DFT results

When Al replacing Ge at the coherent twin interface with (111) twin plane in Ge (Fd-3m) (charge state 0, with its electron or hole retained, as under heavy doping) is calculated with r2SCAN (VASP) (remark: not checked against measurements), the E_seg at the site nearest the fault plane, negative for binding is -0.009 eV.

We ran PBEsol on r2SCAN geometries on In_Ru at the (0001) I1 stacking fault in Ru (P63/mmc) (remark: not checked against measurements; the reference site may not be converged) and found that its E_seg at the site nearest the fault plane, negative for binding is -0.526 eV.

We ran RPBE on rescaled r2SCAN geometries (VASP) on Pd replacing Al at the coherent twin interface with (111) twin plane in ScAl3 (Pm-3m) (twin and matrix are mirror images) (remark: not checked against measurements) and found that its E_seg at the site nearest the fault plane, negative for binding is -0.113 eV.

We ran r²SCAN on He interstitial at the (111) intrinsic stacking fault in Cu (Fm-3m) (remark: not checked against measurements) and found that its segregation energy for the most stable site in the planar fault, with negative values meaning binding is -0.043 eV.